TiW2Au (space group P42/mmc), (221) surface by r2SCAN meta-GGA -> vacuum work function 4.19 eV
Fe2MnSi3 (100) surface (space group Cmmm) by r2SCAN meta-GGA -> vacuum work function 4.81 eV
ScBaSi (001) surface (space group P4/nmm) by r²SCAN+rVV10 -> vacuum work function 2.59 eV
Sn3Os8Ti5 (100) surface (space group Pm-3m) by r²SCAN+rVV10 -> vacuum work function 4.13 eV
Al7Ni (110) surface (space group Fm-3m), nonmagnetic calculation by r2SCAN meta-GGA -> vacuum work function 4.08 eV
Ag2Ti2C (0001) surface (space group R-3m) by r2SCAN meta-GGA -> vacuum work function 3.54 eV
YSn4Te2 (space group P-3m1), (0001) surface by r2SCAN meta-GGA -> vacuum work function 5.95 eV
Sc2YCsTe4 (0001) surface (space group R-3m) by r2SCAN meta-GGA -> vacuum work function 1.69 eV
Cd8Ag6Pt3Ba2 (10-10) surface (space group R-3m) by r2SCAN meta-GGA -> vacuum work function 3.63 eV
ZrRh2Pd2 (space group Cmmm), (010) surface by r2SCAN meta-GGA -> vacuum work function 4.40 eV
Nb2N3 (100) surface (space group P-4m2) by DFT (PBEsol) -> vacuum work function 3.59 eV
Ti4Os5Ge (space group P21/m), (001) surface by r2SCAN meta-GGA -> vacuum work function 4.15 eV
ZnAu3 (114) surface (space group I4/mmm) by r2SCAN meta-GGA -> vacuum work function 5.03 eV
A15 IrMo3 (211) surface by r2SCAN meta-GGA -> vacuum work function 4.53 eV
ErRh3Be2 (space group Imma), (110) surface by DFT (PBEsol) -> vacuum work function 4.47 eV
Co2YP2 (001) surface (space group I4/mmm) by r2SCAN meta-GGA -> vacuum work function 2.64 eV